Computed values

[r²SCAN] triclinic cesium ditungstate (Cs2W2O7) in P-1: net magnetic moment = 0.0 μB/atom
[r²SCAN+rVV10] rhombohedral F2N8Y6Zr3 in R-3m, (0001) face: surface energy = 0.3 J/m2
[r²SCAN] Li3LaN2 in P-3m1: formation energy = -0.8 eV/atom
[r²SCAN] monoclinic LiO6Rh3 in Cm (remark: the magnetic order is undecided): net magnetic moment = 0.0 μB/atom
[HSE] monoclinic zinc pyroarsenate (Zn2As2O7) in C2/c: calculated least direct gap = 4.17 eV, calculated band gap with spin-orbit coupling = 4.16 eV
[r²SCAN] Ti3Ir2AlB4 in P63/mmc: formation energy = -0.9 eV/atom
[r²SCAN] tetragonal GdHfO4Rb in P-42_1m: volume = 16 Å³/atom
[r²SCAN] monoclinic Ge6SbSc2Te12Y in C2/m, (110) face: ionization energy = 4.9 eV
[r²SCAN+rVV10] MgGe30TcTe32 in Cm: shear modulus = 28 GPa, Young's modulus = 69 GPa
[r²SCANh] triclinic Ga15O40PbRhSn7 in P1: volume = 12 Å³/atom
[r²SCAN] hexagonal C2NbTa in P6_3/mmc: bulk modulus = 324 GPa
[HSE] InAlSiO5 in Pnma: calculated band gap = 4.8 eV